DD-RSH-CAM gives P on Mg's site in Mg3CdTe4 [P-43m] (an ordered alloy) a distance from the P atom to its nearest neighbour, Te (charge 0) of 2.70 Å, a displacement of the P atom from the lattice site (charge 0) of 0.57 Å, a distance from the P atom to its nearest neighbour, Te (charge -1) of 2.64 Å, a displacement of the P atom from the lattice site (charge -1) of 1.06 Å, a distance from the P atom to its nearest neighbour, Te (charge -2) of 2.49 Å and a displacement of the P atom from the lattice site (charge -2) of 2.32 Å.